{"formula": "hexagonal copper germanide (10-11) surface", "sg": "P6_3/mmc", "case": "12.2 Å film", "xc": "vdW-DF2", "average DOS within approximately ±0.2 eV of the Fermi level [states/eV per atom]": 0.309}
{"formula": "cubic BaPdGe (001) surface", "sg": "P2_13", "case": "13.5 Å film", "xc": "DFT-PBEsol", "average DOS within approximately ±0.2 eV of the Fermi level [states/eV per atom]": 0.506}
{"formula": "rhombohedral Rh4Cu (10-11) surface", "sg": "R-3m", "case": "6.9 Å film", "xc": "DFT-PBEsol", "average DOS within approximately ±0.2 eV of the Fermi level [states/eV per atom]": 1.587}
{"formula": "trigonal TaWMo2P4 (11-20) surface", "sg": "P3m1", "case": "4.8 Å film", "xc": "DFT (r2SCAN)", "average DOS within approximately ±0.2 eV of the Fermi level [states/eV per atom]": 0.438}
{"formula": "tetragonal Pt5NiGeSi2 (100) surface", "sg": "I-4m2", "case": "7.8 Å film", "xc": "hybrid DFT (HSE06)", "remark": "doubtful", "average DOS within approximately ±0.2 eV of the Fermi level [states/eV per atom]": 0.300}
{"formula": "Sc2Pd4ZnIn", "sg": "R-3m", "case": "(10-10) surface, 5.2 Å film", "xc": "DFT-PBEsol", "average DOS within approximately ±0.2 eV of the Fermi level [states/eV per atom]": 0.489}
{"formula": "rhombohedral CrNbCN (11-20) surface", "sg": "R3m", "case": "7.6 Å film", "xc": "HSE12s", "average DOS within approximately ±0.2 eV of the Fermi level [states/eV per atom]": 0.181, "spin polarization near EF [%]": 24.57, "largest atomic spin magnetic moment [Bohr magnetons]": 2.546}
{"formula": "tetragonal NbVB (100) surface", "sg": "I4/mmm", "case": "8.2 Å film", "xc": "r²SCAN+D3(BJ)", "average DOS within approximately ±0.2 eV of the Fermi level [states/eV per atom]": 0.700}
{"formula": "tetragonal LuZnSn2 (100) surface", "sg": "P4/nmm", "case": "8.5 Å film", "xc": "r²SCAN+SOC", "average DOS within approximately ±0.2 eV of the Fermi level [states/eV per atom]": 0.461}
{"formula": "rhombohedral TiMo4 (0001) surface", "sg": "R-3m", "case": "13.6 Å film", "xc": "optB86b-vdW", "average DOS within approximately ±0.2 eV of the Fermi level [states/eV per atom]": 0.691}
{"formula": "orthorhombic In2Al (010) surface", "sg": "Fddd", "case": "9.7 Å film", "xc": "r²SCAN+rVV10", "remark": "doubtful", "average DOS within approximately ±0.2 eV of the Fermi level [states/eV per atom]": 0.377}
{"formula": "orthorhombic RuRhPtAl3 (010) surface", "sg": "Amm2", "case": "4.2 Å film", "xc": "DFT (r2SCAN)", "average DOS within approximately ±0.2 eV of the Fermi level [states/eV per atom]": 0.551}
{"formula": "V3W3Cr2", "case": "(010) film, about 8 Å thick ({110} on the underlying tetragonal axes), with Ta for the outermost V", "xc": "hybrid DFT (HSE06)", "remark": "doubtful", "average DOS within approximately ±0.2 eV of the Fermi level [states/eV per atom]": 0.588}
{"formula": "monoclinic Sc4NS (010) surface", "sg": "C2/m", "case": "8.4 Å film", "xc": "DFT (LDA)", "average DOS within approximately ±0.2 eV of the Fermi level [states/eV per atom]": 1.050}
{"formula": "BaMgCuAs2", "sg": "I-4m2", "case": "(100) surface, 8.4 Å film", "xc": "mBEEF", "average DOS within approximately ±0.2 eV of the Fermi level [states/eV per atom]": 0.236}
{"formula": "B2 ScPt (110) surface", "sg": "Pm-3m", "case": "9.2 Å film", "xc": "r²SCAN+SOC", "average DOS within approximately ±0.2 eV of the Fermi level [states/eV per atom]": 0.419}
{"formula": "rhombohedral Sc2Pd2Sn", "sg": "R-3m", "xc": "DFT (LDA)", "average DOS within approximately ±0.2 eV of the Fermi level [states/eV per atom]": 0.254}
{"formula": "ScAuSn", "case": "(10-10) film, about 8 Å thick (on the ordered crystal's own axes)", "xc": "hybrid DFT (HSE06)", "average DOS within approximately ±0.2 eV of the Fermi level [states/eV per atom]": 0.449}
{"formula": "hexagonal RuRh3 (10-10) surface", "sg": "P6_3/mmc", "case": "9.3 Å film", "xc": "r²SCAN+rVV10", "remark": "doubtful", "average DOS within approximately ±0.2 eV of the Fermi level [states/eV per atom]": 1.660}
{"formula": "hexagonal NiIn6Bi2 (10-10) surface", "sg": "P-62m", "case": "6.9 Å film", "xc": "hybrid DFT (HSE06)", "remark": "doubtful", "average DOS within approximately ±0.2 eV of the Fermi level [states/eV per atom]": 0.362}
{"formula": "MgHfPtZn", "sg": "F-43m", "case": "(110) surface, 9.1 Å film", "xc": "DFT (LDA)", "average DOS within approximately ±0.2 eV of the Fermi level [states/eV per atom]": 0.639}
{"formula": "monoclinic Y3CoTe", "sg": "P2_1/m", "xc": "DFT (r2SCAN)", "average DOS within approximately ±0.2 eV of the Fermi level [states/eV per atom]": 0.705}
{"formula": "Co3PtNi2", "case": "(100) film, about 11 Å thick (on the ordered crystal's own axes), with Pd for the outermost Ni", "xc": "BEEF-vdW", "average DOS within approximately ±0.2 eV of the Fermi level [states/eV per atom]": 1.073, "spin polarization near EF [%]": -70.11, "largest atomic spin magnetic moment [Bohr magnetons]": 1.896}
{"formula": "BaLa8Ir4", "sg": "C2/m", "case": "(110) surface, 8.2 Å film", "xc": "hybrid DFT (HSE06)", "average DOS within approximately ±0.2 eV of the Fermi level [states/eV per atom]": 0.667}
{"formula": "RuIr5", "sg": "Cmmm", "case": "(100) surface, 7.6 Å film", "xc": "hybrid DFT (HSE06)", "average DOS within approximately ±0.2 eV of the Fermi level [states/eV per atom]": 0.968}
{"formula": "La5P4As", "case": "(001) film, about 11 Å thick ({110} on the underlying cubic axes), with Ce for the outermost La", "xc": "vdW-DF-cx+U", "average DOS within approximately ±0.2 eV of the Fermi level [states/eV per atom]": 2.001, "spin polarization near EF [%]": 81.15, "largest atomic spin magnetic moment [Bohr magnetons]": 0.770}
{"formula": "tetragonal Ba2SrIn (110) surface", "sg": "I-4", "case": "10.0 Å film", "xc": "hybrid DFT (HSE06)", "average DOS within approximately ±0.2 eV of the Fermi level [states/eV per atom]": 0.984}
{"formula": "orthorhombic La2RuFeSi4", "sg": "Amm2", "xc": "WC", "average DOS within approximately ±0.2 eV of the Fermi level [states/eV per atom]": 0.566}
{"formula": "Pt5Ni7", "sg": "C2/m", "case": "(001) surface, 11.0 Å film", "xc": "HISS", "remark": "doubtful: the cells may be in different spin or electronic states, so their differences needn't come from the stated change", "average DOS within approximately ±0.2 eV of the Fermi level [states/eV per atom]": 0.281, "spin polarization near EF [%]": -21.70, "largest atomic spin magnetic moment [Bohr magnetons]": 1.299}
{"formula": "tetragonal LaAu2Ag2 (101) surface", "sg": "I4/mmm", "case": "11.5 Å film", "xc": "r²SCAN+SOC", "average DOS within approximately ±0.2 eV of the Fermi level [states/eV per atom]": 0.455}
{"formula": "AuPb3", "sg": "I-42m", "case": "(100) surface, 9.0 Å film", "xc": "DFT (LDA)", "average DOS within approximately ±0.2 eV of the Fermi level [states/eV per atom]": 0.511}
{"formula": "tetragonal ordered Ba0.5Sr1.5Zn (110) surface", "sg": "P4mm", "case": "8.3 Å film", "xc": "vdW-DF", "remark": "doubtful", "average DOS within approximately ±0.2 eV of the Fermi level [states/eV per atom]": 0.949}